DFT results

CaZnIrO5 (C2/c) was studied in r²SCAN, where its Néel temperature equals 137 K, its mean-field transition temperature T_MF equals 182 K, its Weiss temperature equals -140 K, its bandwidth of the spin-wave dispersion equals 37 meV, its largest spin-wave velocity equals 16 km/s and its lowest magnon velocity equals 13 km/s.